Computed values

[r2SCAN] O interstitial in an amorphous In-Zn mixed oxide (In:Zn = 5:1 by moles of metal), at a site where it rests at charge 0 as a peroxide ion, with O bonded to In at 2.19 Å, In at 2.20 Å, In at 2.64 Å, and O bonded to In at 2.13 Å, In at 2.29 Å, Fermi level at the conduction band minimum, against ½O2 (remark: a learned potential made the glass; not checked against measurements, and a related check on crystals missed; one site in one model): E_f (q = -2) = 0.44 eV
[scalar-relativistic LDA] an isolated pair of neutral Ca and Y atoms, lowest electronic state found, head-on collision, by centre-of-mass energy (remark: not checked against measurements): distance of closest approach r0 at E = 1000 eV = 0.558 Å, distance of closest approach r0 at E = 3000 eV = 0.3835 Å
[rev-vdW-DF2//r²SCAN+rVV10] N,N'-dimethyl-2,4-pentanediimine (enamine) adsorbed on α-cristobalite SiO2(101) with 4.9 single silanols per nm², coverage 0.61 per nm², reacted: C7H15N2 (with H from the surface, unbound) (remark: the same calculation in r2SCAN+rVV10 missed its lab check; other products may be lower): reactive adsorption energy E_ads vs. gas-phase adsorbate (more negative = stronger binding) = -1.23 eV
[PBE0-D3(BJ)//ωB97X-D3(BJ)] Zn(OAc)⁻ (rearranged structure) + OAc product channel of electron attachment to Zn(OAc)2 in the gas phase (remark: not checked against measurements): thermochemical threshold Eth(0 K) = 2.48 eV
[HSE06] diamond cubic Si [Fd-3m], interstitial N next to interstitial N, in its lowest form at each charge: lowest eigenvalue of the elastic dipole tensor in charge state 0 (positive for lattice expansion) = -3.8 eV, middle principal value of the elastic dipole tensor Pij at q = 0 (positive = expands the crystal) = 6.1 eV, maximum eigenvalue of the elastic dipole tensor Pij for q = 0 (positive = expansive) = 22.5 eV
[rev-vdW-DF2] Ni(iPr-dad)2 adsorbed on Al/Ni-terminated NiAl(110), iPr-dad: 1,4-diisopropyl-1,4-diazabutadiene: ΔE_ZPE upon adsorption = 0 eV, total net Bader charge summed over the adsorbate atoms = 0.05 e, Δφ on adsorption at 1.64 nm² per adsorbate = -1.10 eV, maximum harmonic vibrational wavenumber of the adsorbate = 3081 cm^-1
[r²SCAN+rVV10] one He atom on unsupported monolayer graphene containing a six-atom ring vacancy with substitutional N at its 6 edge sites: ΔE_ZPE from the free gas to the transition state for permeation = 0.025 eV
[PBEsol on rescaled r²SCAN geometries] titanium monosilicide (TiSi) [No. 62], isolated [100] nanowire with a diameter of 0.59 nm, made, wire stoichiometry Ti6Si6, 12 atoms in the 1D unit cell (remark: not checked against measurements; partly reconstructed from the ideal cut): formation energy per atom relative to the parent bulk crystal at 0 K = 1.472 eV/atom, excess energy normalized by the nominal surface area at 0 K = 2.38 J/m2
[optB88-vdW//rev-vdW-DF2] reaction Ru(PhEt)(chd)* + O* → Ru(chd)* + cyclo[C(CH2CH3)(O)CHCHCHCHCH]* on Ru(0001), PhEt: ethylbenzene, chd: 1,3-cyclohexadiene (remark: this method puts whole depositions too far uphill): ΔE_rxn (species adsorbed separately) = -1.11 eV
[r²SCAN+rVV10] H-covered Ge(001)-2×1, strained by −3.0% in its plane, reaction H* + H* → H2(g) (recombinative desorption; both atoms leave one Ge atom) with both atoms from the first of two neighbouring top atoms that aren't dimerised (GeH-H and GeH-H), surface cell area 2.41 nm²: ΔE_ZPE of activation = -0.12 eV, zero-point vibrational contribution to the energy of reaction to the separated products = -0.13 eV
[rev-vdW-DF2] the reaction CH3CNCH* → CH3CNC* + H* on Ni-terminated δ-Ni2Si(100) (axes b < a < c) (remark: this method missed its lab check): transition-state energy relative to the adsorbed reactant = 0.58 eV
[TASK on r²SCAN geometries] InGaZnO4 (R3m) with Tl on 25% of the In sites (3.1×10²¹ cm⁻³), crystal with Ga and Zn in separate layers, periodic array of neutral dopants, at the undoped r2SCAN lattice, no spin-orbit coupling (remark: not checked against measurements): host-band free-carrier count per dopant = 0.00
[transition-state theory on ωB97M-V//r²SCAN+rVV10] hydroxylated m-ZrO2(-111) slab carrying 4.5 bridging OH per nm², reaction OH* + BuPO3H2 → O2P(OH)Bu* + H2O (BuPO3H2 = butylphosphonic acid), 1.33 nm² periodic slab, gas held at 10 Pa (remark: not checked against measurements; an upper limit; with estimated vibrations): Arrhenius desorption energy E_des of the gaseous product, T = 250 °C = 1.36 eV, lg(k_des/s⁻¹) for gaseous product desorption, T = 250 °C = 3.3
[HSE06 on r²SCAN geometries] a-InGaZnO4 (cooling rate 270 K/ps), O atom (bonded to 1 In, 2 Ga and 1 Zn at 1.98 to 2.16 Å), defect-free, melt-quenched sample 6 (remark: such values missed their lab check; a learned potential made the glass; the sign means little, as η is near 1): NQCC C_Q for ¹⁷O = 4.06 MHz
[r²SCAN+rVV10] non-crystalline SiCN hydrogenated to 39 at.% H (cell formula Si36N22C28H54), reaction Si-N + NH3 → Si-NH2 + H-N of one molecule with one Si-N bond, at one 1.77 Å bond picked as typical, with the attacked Si bonded to 1 N and 3 C, and the leaving N to 3 Si at angles of 113° and 119° to the bond, in the product (remark: the glass is a bond-switching model): q_Bader(attacked Si) = 2.83 e, Bader charge q(N) of the leaving atom = -2.12 e, atoms-in-molecules (AIM) net charge of the molecule's nitrogen = -1.56 e, net Bader charge on the transferring H = 0.53 e
[ωB97M-V//ωB97X-D3(BJ)] gas-phase dissociation Ga(allyl)Me⁻ → Ga(allyl)⁻ (rearranged) + CH3 (remark: not checked against measurements): dissociation energy at 0 K = 2.52 eV
[HSE06] rutile (titania), complex formed by a hydrogen interstitial and a hydrogen interstitial, charge +1, spin 1/2, about C1 symmetry, nucleus: O with 3 Ti at 1.89 to 2.04 Å and 1 H at 2.01 Å, 2.04 Å from the atom with the most spin (remark: this charge is never the stable one): smallest-magnitude principal value of the ¹⁷O hyperfine tensor = 0.31 MHz, oxygen-17 hyperfine interaction tensor eigenvalue with the middle absolute value = 7.50 MHz, largest-magnitude principal value of the ¹⁷O hyperfine tensor = 9.73 MHz, core spin-polarisation contribution to A_iso(¹⁷O) = -1.21 MHz
[TASK on r²SCAN geometries] F-43m InAs host with germanium incorporated at 1.56% of the indium lattice positions (2.8×10²⁰ cm⁻³), periodic dopant array, charge state q = 0, cell fixed to the undoped r2SCAN+rVV10 lattice, no SOC (remark: not checked against measurements; the sampled k-points may miss some valleys): penetration of the Fermi level into the conduction band of the impurity-free host with as many electrons in a uniform positive background = 1.133 eV
[optB88-vdW//rev-vdW-DF2] the reaction 19 CoSi2(s) + Co(acac)3(g) → 20 CoSi(s) + 3 SiO2(s) + 15 SiC(s) + 21/2 H2(g), acac: acetylacetonate (remark: this method missed its lab check, putting depositions too far uphill): electronic energy of reaction = -19.28 eV, free energy change of the reaction at 200 °C, 1 bar of each gas = -25.20 eV, free energy change of the reaction at 300 °C, 1 bar of each gas = -25.98 eV, free energy change of the reaction at 400 °C, 1 bar of each gas = -26.73 eV
[harmonic transition-state theory on optB88-vdW//rev-vdW-DF2] CH2NH(ads) → CHNH(ads) + H(ads) on Si-terminated tetragonal MoSi2(112) (remark: the same calculation in rev-vdW-DF2 missed its lab check on barriers): log10(kf/s⁻¹) at 200 °C = 2.0, log10(kf/s⁻¹) at 300 °C = 3.9, log10(kf/s⁻¹) at 400 °C = 5.3, 300 °C reverse rate constant per site at unit coverages, log10(k/s⁻¹) = 5.9, log10 of the reaction probability per gas-surface collision at 300 °C = 0.0
[RPBE + defect scattering theory] nickel monosilicide (NiSi) [No. 62] (remark: not checked against measurements; this defect holds the excess only below a site fraction of about 5e-03 at 400 °C): vacancy resistivity per at.% of Si in excess of stoichiometry, dilute limit, for vacant Ni sites = 21.6 uOhm cm
[transition-state theory on rev-vdW-DF2//r²SCAN+rVV10] amorphous Al2O3 with 7.2 OH per nm², reaction C2H5* + H2 → C2H6 + H* at a full inhibitor layer of iodoethane (bound by EtI + H* → C2H5* + HI; 4.5 per nm²), 1.11 nm² cell, gas at 10 Pa (remark: r2SCAN+rVV10 missed its lab check on layers' densities and losses; one patch of a glass that a learned potential made; the slab has a lower form; with estimated vibrations): log10 of the net rate per site in s⁻¹ at 150 °C, ignoring competing reactions = -39.1, log10 of the net rate per site in s⁻¹ at 250 °C, ignoring competing reactions = -31.2, log10 of the net rate per site in s⁻¹ at 350 °C, ignoring competing reactions = -25.9, log10 of the net rate per site in s⁻¹ at 450 °C, ignoring competing reactions = -22.1
[HSE06] interstitial H in amorphous In-Ga-Zn oxide (In:Ga:Zn = 3:1:2), mean over samples (remark: a learned potential made the glass; the activation energy is too high, to judge by measurements): long-range migration barrier from the lowest-energy site, charge state +1 = 1.29 eV
[scalar-relativistic PBE0] isolated neutral Ne–Ni atom pair, lowest-lying state found, measured from the free-atom dissociation limit (remark: not checked against measurements): interaction energy ΔE_int at 1 Å = 40.69 eV, interaction energy ΔE_int at 1.1 Å = 24.31 eV, interaction energy ΔE_int at 1.2 Å = 14.51 eV, interaction energy ΔE_int at 1.3 Å = 8.778 eV, interaction energy ΔE_int at 1.4 Å = 5.422 eV, interaction energy ΔE_int at 1.5 Å = 3.413 eV